DFT results

## orthorhombic perovskite PZO (Pbam, No. 55), As dopant on an O site, Wyckoff 4e, neighbour shell 2 × Zr + 2 × Pb, d_avg = 2.33 Å
r2SCAN with HSE06 band edges results
remark: such peaks were too low in GaN; this method missed its lab check on levels
emission peak energy for radiative electron capture in charge state 0: 1.41 eV

## monoclinic arsenic tritelluride, Pd dopant on an As site, 4i lattice site, nearest-neighbour shell of 6 Te atoms, mean separation 2.87 Å
r2SCAN+rVV10 with HSE06 band edges results
remark: such peaks were too low in GaN; this method missed its lab check on levels
luminescence band maximum for radiative capture of a hole by the defect with charge 0: 0.38 eV

## B3 aluminum phosphide, Mn dopant on an Al site
r2SCAN with HSE06 band edges results
remark: such peaks were too low in GaN; this method missed its lab check on levels
emission peak energy for radiative electron capture in charge state 0: 1.11 eV

## stibnite (antimony sulfide), Ru interstitial
r2SCAN+rVV10 with HSE06 band edges results
remark: a lower state may be missing; such peaks were too low in GaN
luminescence band maximum for radiative capture of a hole by the defect with charge -2: 0.68 eV

## c-boron nitride, Ir dopant on a B site
r2SCAN with HSE06 band edges results
remark: such peaks were too low in GaN
luminescence band maximum for radiative capture of a hole by the defect with charge 0: 2.52 eV

## Zn2SnO4 (zinc orthostannate) (P4122, No. 91), Ni dopant on a Sn site
r2SCAN with HSE06 band edges results
remark: such peaks were too low in GaN; this method missed its lab check on levels
luminescence band maximum for radiative capture of a hole by the defect with charge -1: 1.43 eV

## rhombohedral LAO (R-3c, No. 167), Pd dopant on an Al site
r2SCAN with HSE06 band edges results
remark: such peaks were too low in GaN
luminescence band maximum for radiative capture of a hole by the defect with charge 0: 1.69 eV

## 2H-MoTe2 (P63/mmc), Be on Mo's site
r2SCAN+rVV10 with HSE06 band edges results
remark: not converged with the cell's size; a charge may not be stable; such peaks were too low in GaN
luminescence band maximum for radiative capture of a hole by the defect with charge -1: 0.50 eV

## MgZn3Se4 (P-43m, No. 215), Ta dopant on a Mg site, ordered phase of the alloy
r2SCAN with HSE06 band edges results
remark: such peaks were too low in GaN
emission peak energy for radiative electron capture in charge state +2: 1.26 eV

## rhombohedral YOF (R-3m), interstitial Cr
r2SCAN with HSE06 band edges results
remark: a lower state may be missing; an unsure finite-size correction; such peaks were too low in GaN
emission peak energy for radiative electron capture in charge state +3: 1.66 eV

## zinc-blende CdS (F-43m), Pb on Cd's site
r2SCAN with HSE06 band edges results
remark: such peaks were too low in GaN
emission peak energy for radiative electron capture in charge state +1: 0.84 eV

## C-type scandia, Ta dopant on a Sc site, 24d Wyckoff site with 6 oxygen neighbors, average site–O distance 2.12 Å
r2SCAN with HSE06 band edges results
remark: a charge may not be stable; such peaks were too low in GaN
luminescence band maximum for radiative capture of a hole by the defect with charge +1: 3.67 eV

## HfZrO4 (HZO) (P-1, No. 2), Mn dopant on a Hf site, ordered phase of the alloy
r2SCAN with HSE06 band edges results
remark: such peaks were too low in GaN; this method missed its lab check on levels
luminescence band maximum for radiative capture of a hole by the defect with charge -2: 1.83 eV

## Al7BN8 (Cm), vanadium (V, which isn't a vacancy) on B's site, an ordered alloy
r2SCAN with HSE06 band edges results
remark: such peaks were too low in GaN; this method missed its lab check on levels
emission peak energy for radiative electron capture in charge state +1: 2.10 eV

## rhombohedral molybdenum disulphide, Rh dopant on a Mo site
r2SCAN+rVV10 with HSE06 band edges results
remark: such peaks were too low in GaN
luminescence band maximum for radiative capture of a hole by the defect with charge -1: 0.65 eV

## In3AlAs4 (P-43m, No. 215), Au dopant on an In site, ordered phase of the alloy
r2SCAN+rVV10 with HSE06 band edges results
remark: such peaks were too low in GaN
luminescence band maximum for radiative capture of a hole by the defect with charge -1: 0.52 eV

## zircon-type hafnium silicate, Sc dopant on a Hf site
r2SCAN with HSE06 band edges + a polaron self-interaction correction results
remark: such peaks were too low in GaN; this method missed its lab check on levels
emission peak energy for radiative electron capture in charge state 0: 5.21 eV

## Aurivillius-phase strontium bismuth tantalate (Cmc21, No. 36), Ru dopant on a Bi site
r2SCAN with HSE06 band edges results
remark: such peaks were too low in GaN
luminescence band maximum for radiative capture of a hole by the defect with charge +1: 1.19 eV

## zircon-type ZrSiO4, S dopant on an O site
r2SCAN with HSE06 band edges results
remark: such peaks were too low in GaN
emission peak energy for radiative electron capture in charge state +2: 2.01 eV

## MgZnO2 (Pmc21, No. 26), Fe dopant on a Mg site, ordered phase of the alloy
r2SCAN with HSE06 band edges results
remark: such peaks were too low in GaN; this method missed its lab check on levels
luminescence band maximum for radiative capture of a hole by the defect with charge 0: 2.39 eV

## zincblende gallium phosphide (F-43m, No. 216), Au dopant on a Ga site
r2SCAN with HSE06 band edges results
remark: such peaks were too low in GaN
luminescence band maximum for radiative capture of a hole by the defect with charge -2: 1.13 eV

## Zn4SeS3 (P-43m, No. 215), O interstitial, ordered phase of the alloy
r2SCAN with HSE06 band edges results
remark: a lower state may be missing; such peaks were too low in GaN
emission peak energy for radiative electron capture in charge state +1: 2.25 eV

## Dy2O3 (Ia-3), interstitial Fe
r2SCAN with HSE06 band edges results
remark: a lower state may be missing; such peaks were too low in GaN
luminescence band maximum for radiative capture of a hole by the defect with charge +1: 1.93 eV

## bixbyite lanthana, Nb dopant on a La site, 24d Wyckoff site with 6 oxygen neighbors, average site–O distance 2.45 Å
r2SCAN with HSE06 band edges results
remark: a charge may not be stable; such peaks were too low in GaN
luminescence band maximum for radiative capture of a hole by the defect with charge +1: 2.94 eV